r2SCAN with spin-orbit coupling run on rhombohedral AlCdSbTe [R3m] finished: ΔSO (r2SCAN+SOC) = 0.726 eV, VB-edge spin splitting Δv from r2SCAN = 0.000 meV, linear spin-splitting coefficient at the valence band maximum (r2SCAN) = 0.02 eV Å, Rashba contribution to the spin texture at the valence band edge (r2SCAN) = 0.00 %, conduction-band-edge spin splitting calculated with r²SCAN = 0.000 meV